First-principles data

DFT (r2SCAN) run on amorphous InGaZnO4 generated with a cooling rate of 270 K/ps, O atom (bonded to 1 In and 2 Ga; to 1 In, 2 Ga and 1 Zn without the defect; 1.71 Å from the defect) at interstitial H (charge -1; as a hydroxyl; nearest metals Zn at 2.1 Å, Ga at 2.3 Å, Ga at 2.5 Å, In at 2.9 Å and In at 3.2 Å) (remark: not checked against measurements; a learned potential made the glass; metals trap two of the electrons, and in HSE06 such forms are almost never as stable as charge +1; includes a lasting rearrangement of the glass; without the cell's charged background, about 0.2 eV higher per unit of positive charge; with the core hole its sign may differ) finished: initial-state O 1s binding-energy shift (relative to its element's mean in the defect-free film) = 0.02 eV, initial-state O 1s binding-energy shift (relative to the same atom without the defect) = -0.65 eV